DFT results

We ran DFT-HSE06 on a monovacancy paired with the O interstitial in Si (silicon) (charge +1, spin 1/2, about C2v symmetry, nucleus: Si with 4 Si at 2.35 to 2.37 Å, 3.63 Å from the atom with the most spin, mean of 4 alike) (remark: the isotropic part lacks core polarization) and found that its ²⁹Si principal hyperfine coupling constant (smallest in magnitude) is -16.0 MHz, its ²⁹Si hyperfine parameter A2 (principal values ordered by magnitude) is -16.8 MHz and its largest-magnitude principal component of A(²⁹Si) is -21.4 MHz.
When a vacancy of Si next to interstitial O in beta-Si3N4 (space group P63/m) (charge +3, spin 1/2, about C1 symmetry, nucleus: Si with 4 N at 1.72 to 1.83 Å, 2.74 Å from the atom with the most spin) is calculated with DFT-HSE06 (remark: the isotropic part lacks core polarization), the ²⁹Si principal hyperfine coupling constant (smallest in magnitude) is -16.6 MHz, the ²⁹Si hyperfine parameter A2 (principal values ordered by magnitude) is -16.9 MHz and the largest-magnitude principal component of A(²⁹Si) is -25.1 MHz.
When substitutional P on the C site paired with the H interstitial in 4H-silicon carbide (space group P6_3mc) (4H polytype, charge +1, spin 1/2, on the hexagonal site of C, about Cs symmetry, nucleus: Si with 4 C at 1.87 to 1.89 Å, 4.08 Å from the atom with the most spin, mean of 2 alike) is calculated with DFT-HSE06 (remark: this charge is never the stable one; the isotropic part lacks core polarization), the ²⁹Si principal hyperfine coupling constant (smallest in magnitude) is -13.7 MHz, the ²⁹Si hyperfine parameter A2 (principal values ordered by magnitude) is -14.0 MHz and the largest-magnitude principal component of A(²⁹Si) is -18.8 MHz.
We ran DFT-HSE06 on Mg on Si's site in α-quartz SiO2 (space group P3221) (charge -1, spin 1/2, about C1 symmetry, nucleus: Si with 4 O at 1.60 to 1.62 Å, 3.5 Å from the atom with the most spin) (remark: HSE06, which gave the structure, may spread the hole too far; the isotropic part lacks core polarization) and found that its ²⁹Si principal hyperfine coupling constant (smallest in magnitude) is 1.13 MHz, its ²⁹Si hyperfine parameter A2 (principal values ordered by magnitude) is 2.19 MHz and its largest-magnitude principal component of A(²⁹Si) is 2.31 MHz.